We ran HISS on substitutional gold on the titanium site in tetragonal SrTiO3 (net spin moment: 0 μB for charge +1, 1 μB for charge 0) (remark: one charge is never the lowest (negative U); the carrier changes its orbital on the way; depends on the cell's size; may include a distortion of the host itself; such barriers missed their lab check, and real ones can be far lower) and found that its Marcus barrier for electron capture in charge state +1 is 0.01 eV, its classical barrier to hole trapping by the defect in charge state 0, from configuration-coordinate curves is 0.14 eV and its Marcus barrier for valence-band hole capture by the 0 charge state is 0.11 eV.
We ran HSE06 on substitutional vanadium on the silicon site next to interstitial hydrogen in 4H-SiC (Si_k site, net magnetic moment 0 μB when the charge is +2 and 1 μB when it is +1) (remark: such barriers missed their lab check, and real ones can be far lower) and found that its Marcus barrier for electron capture in charge state +2 is 2.03 eV, its classical barrier to hole trapping by the defect in charge state +1, from configuration-coordinate curves is 0.01 eV and its Marcus barrier for valence-band hole capture by the +1 charge state is 0.01 eV.